We ran PET-MAD-S 1.6 (machine-learned potential) on boron at the carbon position (next to 4 Ti and 2 W) in triclinic WTi5C6 [P-1] (1 out of 18) and found that its substitution energy is 0.4 eV. When silicon at the gallium position in trigonal Ga3Al3As3SbP2 [P31m] (1 out of 9) is calculated with PET-MAD-S 1.6 (machine-learned potential), the substitution energy is 0.8 eV. We ran r²SCAN+SOC on chlorine at the selenium position (site 2 of 3) in trigonal Ga4TeSe3 [P3m1] (1 out of 12) (remark: doubtful: it includes the strain energy of another functional's geometry) and found that its substitution energy is 1.0 eV. We ran PBE+D3(BJ) on Te substituting for Se in In2SeS [P-6m2] (1 in 8) and found that its substitution energy is 0.6 eV. When cobalt at the nickel position (next to 4 Al and 10 Ni) in tetragonal Ni3Al2 [P4/mmm] (1 out of 24) is calculated with DFT (PBEsol), the substitution energy is 0.4 eV. We ran PET-MAD-S 1.6 (machine-learned potential) on Sr substituting for Ca in BaCaNb2O6 [P4mm] (1 in 4) and found that its substitution energy is -0.6 eV. We ran DFT (PBEsol) on beryllium at the gallium position (next to 3 As and 1 P) in trigonal Ga3PAs2 [P3m1] (1 out of 12) and found that its substitution energy is 0.6 eV. We ran PBE+D3 on Ga substituting for Cd in CdHg3Te4 [P-43m] (1 in 4) (remark: doubtful: it includes the strain energy of another functional's geometry) and found that its substitution energy is 0.3 eV. We ran MACE-MPA-0 (machine-learned potential) on tin at the thallium position in cubic Li3TlTe3 [Pm-3m] (1 out of 8) and found that its substitution energy is -0.6 eV. We ran PET-OMat-S (machine-learned potential) on Sb substituting for Se in NbMoS2Se2 [P-6m2] (1 in 8) (remark: doubtful: it includes the strain energy of another functional's geometry) and found that its substitution energy is 1.6 eV. We ran DFT (r2SCAN) on tungsten at the zirconium position in tetragonal Zr2TaC2N [I4/mmm] (1 out of 10) and found that its substitution energy is 2.6 eV. When indium at the silicon position in kalsilite (KAlSiO4) [P63] (1 out of 6) is calculated with DFT (PBEsol), the substitution energy is 7.9 eV. We ran MS2 on gallium at the niobium position in trigonal NbSi3C4 [P3m1] (1 out of 4) (remark: doubtful: it includes the strain energy of another functional's geometry) and found that its substitution energy is -0.4 eV. When boron at the carbon position in trigonal Cr3TaCN3 [P3m1] (1 out of 4) is calculated with DFT (r2SCAN), the substitution energy is 0.7 eV. When boron at the carbon position in monoclinic Hf3CN2 [C2/m] (1 out of 5) is calculated with PET-OMat-S (machine-learned potential), the substitution energy is 0.8 eV. When S substituting for Se in Se [P3121] (1 in 27) is calculated with PBE+D3(BJ), the substitution energy is 0.0 eV. We ran PET-OMat-S (machine-learned potential) on tin at the antimony position (next to 1 Al and 3 In) in trigonal In2AlAsSb2 [P3m1] (1 out of 8) and found that its substitution energy is 0.7 eV. When Pb substituting for Cu in CuAlTe2 [R-3m] (1 in 7) is calculated with PBE+D3(BJ) (remark: doubtful: it includes the strain energy of another functional's geometry), the substitution energy is -0.1 eV. We ran DFT (r2SCAN) on hydrogen at the nitrogen position (site 1 of 2) in monoclinic Hf2CN [P2/m] (1 out of 6) and found that its substitution energy is 3.4 eV. When Ti substituting for Nb in Ta3Nb2C5 [R-3m] (1 in 8) is calculated with DFT (PBE), the substitution energy is -0.8 eV. When silicon at the nitrogen position (site 6 of 6) in trigonal In2GaAl3N6 [P3m1] (1 out of 18) is calculated with DFT (PBE), the substitution energy is 4.6 eV. When molybdenum at the zirconium position in AuBe5-type ZrNi5 [F-43m] (1 out of 4) is calculated with SevenNet-l3i5 (machine-learned potential), the substitution energy is 2.4 eV. We ran DFT-LDA on sulfur at the antimony position in rhombohedral K5CuSb2 [R-3m] (ε_biaxial = +1.2%, strain plane (0001) in the ordered-cell basis, doping level 1/8) (remark: doubtful: it includes the strain energy of another functional's geometry) and found that its substitution energy is -0.6 eV. When molybdenum at the chromium position in tetragonal CrFeAl2 [P4/mmm] (1 out of 8) is calculated with DFT-LDA, the substitution energy is -0.1 eV. When Mo substituting for Hf in HfTa2C3 [I4/mmm] (1 in 5) is calculated with DFT (PBEsol), the substitution energy is 2.1 eV. We ran DFT-LDA on Al substituting for Co in RuCo2NiSi8 [P4/mmm] (1 in 4) (remark: doubtful: it includes the strain energy of another functional's geometry) and found that its substitution energy is 2.3 eV. When tin at the aluminum position in trigonal MoAlSi [P3212] (1 out of 9) is calculated with DFT-LDA (remark: doubtful: it includes the strain energy of another functional's geometry), the substitution energy is 1.4 eV. We ran DFT (PBEsol) on oxygen at the nitrogen position in rhombohedral BaSrNBr [R3m] (1 out of 7) and found that its substitution energy is -3.3 eV. We ran PET-OMat-S (machine-learned potential) on titanium at the hafnium position (site 3 of 5) in monoclinic Hf5VC2N4 [Cm] (1 out of 15) and found that its substitution energy is 0.2 eV. When tin at the aluminum position (next to 6 Al and 6 Nb) in hexagonal TiNbAlC [P-6m2] (1 out of 8) is calculated with DFT (r2SCAN), the substitution energy is 0.4 eV. When selenium at the phosphorus position in monoclinic NbAsP [C2/m] (1 out of 12) is calculated with MACE-MPA-0 (machine-learned potential), the substitution energy is 0.4 eV. When Sb substituting for Se in Mn2SSe [R-3m] (1 in 7) is calculated with DFT (PBE) (remark: doubtful: it includes the strain energy of another functional's geometry), the substitution energy is 2.8 eV.